Computed values

Compound	Symmetry	System	Method	Result
hexagonal La₂PdCuGe₂	P6̄m2, No. 187	-	rev-vdW-DF2	D(E) averaged from about 0.2 eV below to about 0.2 eV above E_F 0.632 states/eV per atom
monoclinic MgRuGe₂O₆	C2/m, No. 12	on the lattice of MgRuPb2O6	MVS	D(E) averaged from about 0.2 eV below to about 0.2 eV above E_F 0.323 states/eV per atom; spin polarization near the Fermi level 17.76 %; highest spin magnetic moment among all atomic sites 1.055 μ_B
orthorhombic Sr₂CuZn	Amm2, No. 38	-	HISS+SOC	D(E) averaged from about 0.2 eV below to about 0.2 eV above E_F 0.567 states/eV per atom; Fermi velocity averaged over the Fermi surface 5.070 10⁵ m/s
trigonal Ga₂AlPSb₂	P3m1, No. 156	+2% biaxial strain in the (10-10) plane	r2SCAN meta-GGA	D(E) averaged from about 0.2 eV below to about 0.2 eV above E_F 0.027 states/eV per atom; E_strain 8.150 meV/atom; average in-plane normal stress (+ tensile, − compressive) 2.438 GPa